Calculations on Ba2Ni3Ga in Pmm2, No. 25 with hybrid DFT (HSE06) yield a N(E) within ~0.2 eV of E_F of 0.439 states/eV per atom, a modulus of rigidity (Hill average) of 22.70 GPa, a Hill-averaged Young's modulus of 59.34 GPa, a polycrystalline Poisson's ratio ν (Hill average) of 0.307, a longitudinal acoustic velocity (polycrystalline average) of 3.643 km/s and a polycrystalline shear wave velocity of 1.922 km/s. With r2SCAN+rVV10, we obtain for Hf2TaN2 in R-3m, No. 166 an E_f of -1.4 eV per atom. Calculations on Cd5SSeTe3 in R3m, No. 160 (uniaxial ε_[0001] = +1.6%, ε_⊥ = 0) with DFT (r2SCAN) yield a lowest ω_opt(Γ) (< 0 if imaginary) of 21.79 cm^-1. Calculations on AlRuPdIn in F-43m, No. 216 with hybrid DFT (HSE06) (remark: without LO-TO splitting) yield a maximum zone-center phonon frequency (no LO-TO splitting) of 243 cm^-1. Calculations on Zr3TiO8 in P-43m (+0.8% biaxial strain in the (001) plane) with SevenNet-l3i5 (machine-learned potential) yield a volume per atom of 11 Å3/atom. Calculations on CaPdAu4 in F-43m, No. 216 with DFT-LDA yield a calculated band gap E_g of 0.0 eV. Calculations on M'-type yttrium tantalate ([010]–[100] shear strain: +1.5%) with PET-MAD-S 1.6 (machine-learned potential) (remark: without LO-TO splitting) yield a maximum zone-center phonon frequency (no LO-TO splitting) of 800 cm^-1. In experiments on unstrained YTaO4 (M' (modified monoclinic), P2/c), the highest zone-centre phonon is 818 cm⁻¹ (powder, Raman-active modes only, Raman spectroscopy). Calculations on silicon diselenide (SiSe2) in I-42d, No. 122 with DFT (r2SCAN) yield a density of 3.894 g cm⁻³, an avg. NN distance r_NN of 2.289 Å, a lattice parameter along the a axis of 5.889 Å, a c of 9.148 Å and a mean separation ⟨d⟩ between selenium and its 2 closest neighbors of 2.289 Å. When SiSe2 (phase not stated) is measured, the density is 3.665 g/cm³. Calculations on Ru2CuAl in Fm-3m, No. 225 with DFT (r2SCAN) yield an E_f of -0.1 eV per atom. With DFT (PBEsol), we obtain for γ-titanium aluminide a volume per atom of 16 Å3/atom. With mBEEF, we obtain for LaPd2Al in P63/mmc, No. 194 an E_f of -1.0 eV per atom. With DFT (PBEsol), we obtain for Cu2CdPbSTe3 in Cm, No. 8 (in the Cu2CdGeSTe3 lattice) (remark: without LO-TO splitting) a maximum zone-center phonon frequency (no LO-TO splitting) of 336 cm^-1. Calculations on TiAlGe in P-62m with hybrid DFT (HSE06) yield a total magnetic moment per atom of 0.2 μ_B/atom. With RS-DDH, we obtain for GeAsSe in Pnna, No. 52 (uniaxial strain ∥ [010]: +1.5%) a calculated band gap E_g of 2.1 eV. Calculations on Re2MoS4Se2 in P-6m2, No. 187 with HSE06+D3(BJ) yield a N(E) within ~0.2 eV of E_F of 0.329 states/eV per atom, a spin polarization near E_F of 81.71 % and a maximum atom-resolved spin moment of 0.754 μB. With DFT (PBEsol), we obtain for Ca2PtNi3 in R-3m, No. 166 a volume per atom of 16 Å3/atom.